First-principles data

crystal	space group	system	functional	remark	result
Rb$_{2}$SrSnTe$_{4}$	I$\bar{4}$2m	-	r2SCAN+SOC	doubtful: it includes the strain energy of another functional's geometry	E$_{f}$ -1.1 eV per atom
Rb2HfCl6	-	(10-11) film, about 12 Å thick ({111} on the underlying cubic axes), with Tl for the outermost Rb	mTASK	-	ionization potential (IP) 8.0 eV
Sc4RhCo2Zn	R-3m	Ir substituting for Co, 25% Ir	DFT-LDA	-	mean density of states in a window of roughly ±0.4 eV centred on E$_{F}$ 0.601 states/eV per atom; total spin magnetic moment of the cell 0.001 μ_B; largest local spin magnetic moment μ$_{spin}$ 0.000 μ_B
Ta$_{3}$Nb$_{2}$VC$_{6}$	P3m1	titanium dopant on a tantalum site (site 2 of 3), 1 in 12	DFT (PBEsol)	-	mean density of states in a window of roughly ±0.4 eV centred on E$_{F}$ 0.367 states/eV per atom
KTlCl$_{4}$	I4$_{1}$/a	(1 0 1) facet, 12.6 Å film	HSE06 hybrid DFT	-	ionization potential (IP) 8.1 eV
Co2TmB2C	I4/mmm	(100) surface, film thickness 3.5 Å	PET-OMat-S (machine-learned potential)	-	surface formation energy 2.2 J/m2
CrFe$_{2}$AlC	P4/mmm	-	PBEsol+DMFT	-	highest long-lived on-site d-electron moment in the paramagnetic (PM) phase 1.226 μ_B; largest instantaneous d-electron local moment 2.272 μ_B
CaSn$_{4}$Se$_{5}$	Immm	neutral selenium vacancy (site 1 of 3), 30-atom cell, from the pure elements	TM	doubtful: it includes the strain energy of another functional's geometry	defect formation enthalpy ΔH$_{f}$ 2.9 eV
WNi2	P6/mmm	neutral W-on-Ni antisite, 36-atom cell	HISS	doubtful	mean density of states in a window of roughly ±0.4 eV centred on E$_{F}$ 0.525 states/eV per atom
Hf5Te4	I4/m	La substituting for Hf (12-fold site), 1 in 15	HISS	-	mean density of states in a window of roughly ±0.4 eV centred on E$_{F}$ 0.446 states/eV per atom
Ta5As2P3	P-6m2	Si substituting for As, 1 in 6	DFT (PBEsol)	-	energy of substitution 1.0 eV
Cs4BeAsP	R3m	-	vdW-DF3-opt1	-	E$_{f}$ -0.5 eV per atom
V$_{3}$S$_{2}$	I4/mmm	two-dimensional structure, 3 layers	HSE06+D3(BJ)	-	mean density of states in a window of roughly ±0.2 eV centred on E$_{F}$ 0.523 states/eV per atom
BaSr2Zn	P4mm	-	PET-OMAD-S (machine-learned potential)	-	bulk modulus B 15 GPa
LaPdAuSn$_{2}$	P2$_{1}$/m	(0 1 0) facet, 9.2 Å film	r2SCAN meta-GGA	-	mean density of states in a window of roughly ±0.2 eV centred on E$_{F}$ 0.536 states/eV per atom
CoPt$_{2}$Pd	R$\bar{3}$m	-	DFT (PBEsol)	-	volume per atom 14 Å³ per atom
ZrCr$_{6}$Ge$_{6}$	P6/mmm	neutral carbon interstitial, 39-atom cell, from the pure elements	HSE06 hybrid DFT	doubtful: it includes the strain energy of another functional's geometry	defect formation enthalpy ΔH$_{f}$ 2.8 eV
BaGaGeSb3	P21/m	-	r2SCAN meta-GGA	-	crystal density 5.557 g/cm³; mean nearest-neighbour distance 2.850 Å; cell length a 9.345 Å; b-axis lattice constant 4.395 Å; lattice parameter c 9.484 Å; angle between the a and c axes of the conventional cell 98.27 °
BaSr$_{2}$CaO$_{4}$	P4/mmm	-	DFT (PBEsol)	-	bulk modulus B 92 GPa
HfCoGe	Pnma	(1 0 0) facet, 16.0 Å film	DFT-LDA	doubtful: it includes the strain energy of another functional's geometry	surface formation energy 2.5 J/m2
KPdH	Cmcm	(100) surface, 5.4 Å film	HSE06 hybrid DFT	-	theoretical min. direct gap 1.852 eV
NbRh$_{2}$Cu	P4/mmm	neutral copper vacancy, 32-atom cell, from the pure elements	r2SCAN meta-GGA	-	defect formation enthalpy ΔH$_{f}$ 1.7 eV
pyrite IrO$_{2}$	-	selenium dopant on an oxygen site, 1 in 16	r2SCAN meta-GGA	doubtful	energy of substitution 3.6 eV
Cr3Si-type V$_{3}$Ge	-	neutral germanium vacancy, 32-atom cell	r2SCAN meta-GGA	-	average outward relaxation of the first-neighbor shell around the defect 0.005 Å; maximum host-atom displacement 0.021 Å